Computed values

| compound | system | theory | remark | log10 uptake rate on W(110) minus log10 uptake rate on SiO$_2$ at 150 °C | log10 uptake rate on W(110) minus log10 uptake rate on SiO$_2$ at 250 °C |
|---|---|---|---|---|---|
| bare W(110) versus amorphous SiO2 with 4.1 OH per nm² | initial uptake of tetrakis(ethylmethylamido)hafnium after the inhibitor (dimethylamino)trimethylsilane (100 Pa; a full layer wherever it stays), precursor at 10 Pa | transition-state theory on rev-vdW-DF2//r²SCAN+rVV10 (no better than guessing on published processes) | this method missed its lab check on sticking probabilities; first steps on ideal surfaces, not a film's selectivity; one patch of a glass that a learned potential made; the slab has a lower form; this approach missed its lab check on selectivity; uptake on SiO2 may be too high; uptake on W(110) may be too high | 10.5 | 8.6 |